Simulation summary

According to r2SCAN+rVV10, Bi3CeRb3S8 in R-3m, rhombohedral has a ΔHf of -1.15 eV atom⁻¹.

At the DFT-r2SCAN level, AsGdO3 in P21/c, monoclinic shows a ΔHf of -2.55 eV atom⁻¹.

At the DFT-r2SCAN level, Ag6AlZn4 in Cmcm, orthorhombic shows a ΔHf of 0.01 eV atom⁻¹.

According to DFT-r2SCAN, Al2Ga5Sc5 in C2/m, monoclinic has a ΔHf of -0.59 eV atom⁻¹.